DFT results

formula  space group  theory  result
TaTiLuO6  #33  HSE06  theoretical least direct gap 4.95 eV; density 8.07 g/cm³; energy above competing phases 2 meV/atom
ordered Ga0.75Al0.25Sb  #215  HSE06  theoretical least direct gap 1.09 eV
Cd6PbO8  #225  HSE06  theoretical least direct gap 1.29 eV; theoretical band gap with spin-orbit coupling 1.28 eV; density 8.02 g/cm³; energy above competing phases 17 meV/atom
ordered Hg0.5Zn0.5I2  #110  HSE06  theoretical least direct gap 2.73 eV
Sr2CsI5  #140  HSE06  theoretical least direct gap 4.54 eV; theoretical band gap with spin-orbit coupling 4.30 eV; density 4.43 g/cm³; energy above competing phases 21 meV/atom
orthorhombic yttrium orthoaluminate  -  r2SCAN  theoretical least direct gap 6.27 eV
GaLiGe6  #169  HSE06  theoretical least direct gap 1.41 eV
InGaTe5  I-4  HSE06  theoretical least direct gap 1.54 eV; theoretical band gap with spin-orbit coupling 1.46 eV